Calculated properties

PBEsol run on RbCrSe2 (R3m) finished: magnetic moment = 0.75 μB per atom